First-principles data

r2SCAN gives ruthenium zirconium silicide (Ru3ZrSi2) [#164] a density of states within about 0.4 eV of the Fermi energy of 0.177 states/eV per atom, an isotropic shear modulus μ (Hill approximation) of 106.1 GPa, an E_VRH of 278.5 GPa, a frequency of the highest optical mode at Γ in the computed cell of 287.1 1/cm, a mixing enthalpy with respect to Pm-3m RuSi and Pm-3m RuZr of -53.98 meV/atom and a polycrystalline Poisson's ratio ν (Hill average) of 0.312. optB86b-vdW predicts that SrLa2AlC [P4/mmm] (on the lattice of SrLa2AlO) has a density of states within about 0.2 eV of the Fermi energy of 0.991 states/eV per atom. HSE06 gives In3BP4 [#38] a calculated bandgap of 0.68 eV. r2SCAN predicts that beryllium zinc sulfide (BeZn2S3) [#44] (at 3 GPa) has a lattice constant a of 3.631 Å, a unit-cell edge length b of 10.92 Å, a lattice parameter c of 5.186 Å, a density of 3.811 g/cm³, an average nearest-neighbor distance of 2.162 Å and a shortest center-to-vertex distance in the Be coordination polyhedron of 2.082 Å. GFN1-xTB (tight binding) gives rhombohedral graphite (carbon) [#166] (ε_[11-20] = -1%, uniaxial) a frequency of the lowest Γ-point optical mode (negative values denote imaginary frequencies) of 759.6 1/cm. LDA gives Fr2K2OBr2 [#139] a volume per atom of 33.2 Å^3/atom. r2SCAN gives cesium lithium cadmium oxide (CsLiCd3O4) [#8] an effective mass of electrons of 0.27 mₑ. r2SCAN predicts that In3Ga4SbAs6 [Cm] has a ⟨d⟩ from the Sb site to its 4 NNs of 2.724 Å. HSE06 gives SbRh3 [#221] ((001)-plane biaxial strain: +2.4%, cell clamped out of plane) (remark: without LO-TO splitting) a highest Γ-point phonon frequency of 223 1/cm. r2SCAN gives half-Heusler MgPtSn a heat of formation of -0.73 eV/atom. r2SCAN+rVV10 gives tantalum nickel silicide (TaNiSi) [#216] ((001) biaxial strain, ε = +2%) a (ρλ)_ab of 9.627 10⁻¹⁶ Ω m², a ρλ along the c-axis of 9.578 10⁻¹⁶ Ω m², a strain energy E_s of 10.90 meV/atom and an avg. in-plane stress (+ = tension) of 5.819 GPa. HSE06 predicts that Zn3S2Se [#36] has a calculated bandgap of 3.11 eV. MACE-MPA-0 (machine-learned potential) gives Y2CuZnAs2O2 [#115] ((110) biaxial strain, ε = +0.8%) (remark: without LO-TO splitting) a highest Γ-point phonon frequency of 474 1/cm. WC predicts that Hf3CN2 [#189] has a density of states within about 0.2 eV of the Fermi energy of 0.681 states/eV per atom. HSE06 predicts that Ta2Si [I4/mcm] (-1.2% biaxial strain in the (110) plane) has a density of states within about 0.2 eV of the Fermi energy of 0.378 states/eV per atom, a strain energy E_s of 6.435 meV/atom and an avg. in-plane stress (+ = tension) of -5.686 GPa. GFN1-xTB (tight binding) predicts that indium aluminum gallium nitride (In4AlGaN6) [#6] has a volume per atom of 15.5 Å^3/atom.